Simulation summary

| formula | symmetry | system | method | result |
|---|---|---|---|---|
| zincblende GaAs | - | O(i), charge 0, atom: As with 1 O at 1.76 Å and 3 Ga at 2.43 to 2.45 Å, 1.8 Å from the defect | r2SCAN | Bader charge of As (ground state) 0.17 e; change in the Bader charge of As (from the perfect crystal) 0.84 e |
| alpha-quartz SiO2 | P3221 | As on Si's site next to a vacancy of O, charge -1, atom: As with 3 O at 1.82 to 2.06 Å and 1 Si at 2.60 Å, part of the defect | r2SCAN | Bader charge of As (ground state) 1.47 e |
| hexagonal GaN | P6_3mc, no. 186 | As substituting for N at the I1 intrinsic stacking fault on (0001), charge state 0 | r2SCAN | Bader charge of As (on the site nearest the fault plane) -1.01 e; distance from As to its nearest atom (on the site nearest the fault plane) 2.251 Å; Bader charge of As (far from the fault) -1.02 e; distance from As to its nearest atom (far from the fault) 2.251 Å; relaxation volume (far from the fault) 17.3 Å³ |